Calculated properties

Q: What does MACE-MPA-0+D3(BJ) (machine-learned potential) give for As3Ga3InP (Pm, #6) (uniaxial [010] strain of -2.25%, laterally clamped)?
A: The E_strain is 4.611 meV atom⁻¹ and the uniaxial normal stress (compression negative) is -2.840 GPa.

Task: estimate the DFT (r2SCAN) result for fluorite-type NiSi2.
Answer: total DOS at the Fermi energy 0.268 states/eV per atom and Fermi velocity averaged over the Fermi surface 6.617 10⁵ m/s

Task: estimate the PBE+D3(BJ) result for Br2I2InLi (P2/m, #10) (+1% isotropic strain within the (100) plane).
Answer: computed min. direct gap 1.712 eV

Task: estimate the optB88-vdW result for ReS2Se2W (R3m, #160).
Answer: computed band gap 0.00 eV

Q: What does MACE-MPA-0 (machine-learned potential) give for HfO6Sr2Ti (P4/m, #83)?
A: The polycrystalline shear modulus in the Voigt-Reuss-Hill approximation is 100.9 GPa, the Young's modulus (Voigt–Reuss–Hill average) is 250.8 GPa, the elastic stiffness coefficient c11 is 276.0 GPa, the elastic stiffness coefficient c12 is 85.96 GPa, the elastic stiffness coefficient c13 is 104.8 GPa and the elastic stiffness coefficient c33 is 328.6 GPa.

Q: What does DFT (r2SCAN) give for GeN4OSeSi3 (P1, #1) (-0.75% isotropic strain within the (100) plane) (remark: doubtful)?
A: The direction-averaged hole mass mh (harmonic mean) is 1.876 m₀.

Q: What does DFT-PBE give for lonsdaleite Si?
A: The structural energy difference relative to the I-43m form is -69.84 meV atom⁻¹.

Q: What does DFT-PBE give for Mg2SSe (P3m1) (at 6 GPa)?
A: The relative volume change is -9.399 %.

Task: estimate the DFT (LDA) result for MgPb (P4/mmm, #123) (under biaxial strain of +3.6% in the (001) plane, other dimensions fixed) (remark: doubtful).
Answer: lowest Γ-point phonon frequency excluding acoustic modes (imaginary reported as negative) 146.7 1/cm

Task: estimate the HSE06@PBE result for AlO6SbSr2 (Fm-3m, #225) (at a pressure of 15 GPa).
Answer: computed min. direct gap 4.622 eV

Task: estimate the DFT-PBEsol result for BaSrHfTiO6 (P4/nmm) (-1.5% biaxial strain in the (001) plane).
Answer: unit-cell parameter a 5.644 Å, lattice parameter c 8.104 Å, mass density 7.040 g cm⁻³, mean NN distance 2.139 Å, smallest first-neighbour distance of barium 2.806 Å and largest Ba–ligand distance in the first coordination shell 2.882 Å

Q: What does DFT-PBE give for CsCl-type LaMg (under biaxial strain of -3% in the (001) plane, other dimensions fixed)?
A: The computed band gap is 0.00 eV.
When unstrained LaMg (Pm-3m) is measured, the band gap is 0 eV (a metal, no gap).

Q: What does DFT-PBE give for C2GaV (P63mc, #186) (remark: without LO-TO splitting)?
A: The ω_max(Γ) is 856 1/cm.

Q: What does rev-vdW-DF2 give for MoVSeTe3 (P3m1)?
A: The enthalpy of formation is -0.38 eV atom⁻¹.

Task: estimate the SevenNet-l3i5 (machine-learned potential) result for Zr2Ti3N5 (C2/m).
Answer: polycrystalline shear modulus in the Voigt-Reuss-Hill approximation 133.3 GPa and Young's modulus (Voigt–Reuss–Hill average) 338.2 GPa

Q: What does r2SCAN+D3(BJ) give for NbS4W (Cm, #8) (uniaxial [010] strain of -4.5%, laterally clamped)?
A: The density of electronic states g(E) within roughly 0.2 eV on either side of the Fermi level is 0.462 states/eV per atom, the E_strain is 29.74 meV atom⁻¹ and the uniaxial normal stress (compression negative) is -11.66 GPa.

Task: estimate the DFT (r2SCAN) result for PbHgS2 (P-4m2).
Answer: enthalpy of formation -0.30 eV atom⁻¹

Q: What does DFT (r2SCAN) give for GaInN3Sb (I4mm, #107)?
A: The V/N is 13.2 Å3/atom.

Q: What does MACE-MPA-0 (machine-learned potential) give for MoSi4Ti2Zr (C2/m, #12)?
A: The bulk modulus K is 140 GPa.

Task: estimate the hybrid DFT (HSE06) result for Ba2LaO6Ta (C2/m, #12).
Answer: computed band gap 5.01 eV

Q: What does DFT-PBEsol give for YSc4N5 (R-3m) (+1.6% biaxial strain in the (10-10) plane)?
A: The V/N is 12.0 Å3/atom.

Q: What does DFT-PBE give for Ge2Nb2V (P4/mbm, #127)?
A: The magnetic moment is 0.07 μB per atom.

Task: estimate the GFN1-xTB (tight binding) result for GeSi6 (R3m, #160).
Answer: computed min. direct gap 1.028 eV

Q: What does DFT-PBEsol give for HfO8Ti2W (Cmmm, #65) (-3% strain applied along the [100] axis) (remark: doubtful)?
A: The V/N is 10.9 Å3/atom.